- H<sub>2</sub>* + Cl* → HCl* + H* over Rh(111) at an Cl precoverage of 7.0 per nm², simulation cell of 1.01 nm² in the surface plane: rev-vdW-DF2 (remark: this method missed its lab check on clean surfaces' barriers) activation energy E<sub>a</sub> (reference: reactants adsorbed separately) 0.80 eV, E<sub>a</sub>,rev (from separately adsorbed products) 0.95 eV
- N<sub>2</sub>H<sub>4</sub>* + F* → NH<sub>2</sub>NH* + HF* on Mo(110) (7.1 F/nm² precoverage), simulation cell of 1.12 nm² in the surface plane: rev-vdW-DF2 (remark: this method missed its lab check on clean surfaces' barriers; the layer rearranges into a higher form than its reference, and a lower one may exist) activation energy E<sub>a</sub> (reference: reactants adsorbed separately) 0.77 eV, ΔΔE_TS (covered − clean, each vs. gas phase) 0.20 eV
- reaction Ti(N(CH3)2)2Cl2* + SiH3* → Ti(N(CH3)2)2Cl* + SiH3Cl* on Si-terminated C54-TiSi2(111): RPBE//rev-vdW-DF2 activation energy E<sub>a</sub> (reference: reactants adsorbed separately) 1.25 eV
- the reaction Ru(C2H5)Cp(CO)2* + H* → Ru(C2H5)(CO)2* + CpH* on Ru(0001) precovered with 10.1 H per nm², 1.59 nm² cell: r2SCAN+rVV10//rev-vdW-DF2 (remark: the same calculation in rev-vdW-DF2 missed its lab check on clean surfaces' barriers; the layer rearranges into a higher form than its reference, and a lower one may exist; the search may have missed a lower arrangement of the layer; a lower path, on which other bonds change too, may exist; only an estimate, as no saddle converged) activation energy E<sub>a</sub> (reference: reactants adsorbed separately) 2.37 eV
- the reaction acac* + HI* → Hacac* + I* on Ir(111), Hacac: acetylacetone (enol), acac: acetylacetonate: RPBE//rev-vdW-DF2 (remark: the path may rise further; only an estimate, as no saddle converged) activation energy E<sub>a</sub> (reference: reactants adsorbed separately) 0.70 eV
- the reaction TiH(CH3)Cl2* + H* → Ti(CH3)Cl2* + H2* on Al-terminated γ-TiAl(110): optB88-vdW//rev-vdW-DF2 (remark: the same calculation in rev-vdW-DF2 missed its lab check; the saddle is only one stage's, and another may be higher; DFT didn't follow the whole path) activation energy E<sub>a</sub> (reference: reactants adsorbed separately) 1.57 eV
- conversion of C<sub>6</sub>H<sub>6</sub>* and O* to OH* and cyclic CCHCHCHCHCH* on tungsten (110): RPBE//rev-vdW-DF2 activation energy E<sub>a</sub> (reference: reactants adsorbed separately) 1.58 eV
- the reaction acac* + NH3* → Hacac* + NH2* on Cu(111), Hacac: acetylacetone (enol), acac: acetylacetonate: rev-vdW-DF2 (remark: this method missed its lab check; a lower minimum lies just before the saddle) activation energy E<sub>a</sub> (reference: reactants adsorbed separately) 0.81 eV
- the reaction Ti(CH3CH(CH3)O)2* + H* → Ti(CH3CH(CH3)O)* + CH3CH(CH3)OH* on Al-terminated Al3Ti(110): r2SCAN+rVV10//rev-vdW-DF2 (remark: the same calculation in rev-vdW-DF2 missed its lab check; may include the slab's own magnetism; the saddle is only one stage's, and another may be higher; DFT didn't follow the whole path) activation energy E<sub>a</sub> (reference: reactants adsorbed separately) 2.17 eV
- reaction MoOCl4* + SiH3* → MoOCl3* + SiH3Cl* on Mo/Si-terminated tetragonal MoSi2(110): RPBE//rev-vdW-DF2 (remark: the barrier may be too low, as DFT didn't follow the whole path) activation energy E<sub>a</sub> (reference: reactants adsorbed separately) 0.34 eV
- reaction Mo(N(CH3)2)3N* + H* → Mo(N(CH3)2)2N* + HN(CH3)2* on Mo/N-terminated β-Mo2N(001): optB88-vdW//rev-vdW-DF2 (remark: the same calculation in rev-vdW-DF2 missed its lab check) activation energy E<sub>a</sub> (reference: reactants adsorbed separately) 1.48 eV
- NH<sub>3</sub>_ads + F_ads → NH<sub>2</sub>_ads + HF_ads over PtSi(011) with Si termination (cell axes b < a < c): r2SCAN+rVV10//rev-vdW-DF2 (remark: the same calculation in rev-vdW-DF2 missed its lab check; the saddle is mainly another motion than the bond's breaking; the top lies below the separated reactants or products) activation energy E<sub>a</sub> (reference: reactants adsorbed separately) 1.68 eV